rock-salt ScP | rev-vdW-DF2 (remark: not checked against measurements) | E_form (from solid Sc and black phosphorus): -1.58 eV/atom